| formula | symmetry | theory | calculated minimum direct energy gap [eV] | density ρ [g/cc] | energy above the lowest-energy combination of other phases [meV per atom] |
|---|---|---|---|---|---|
| NaLi3I4 | Pm-3m | HSE06 | 5.04 | 3.96 | 48 |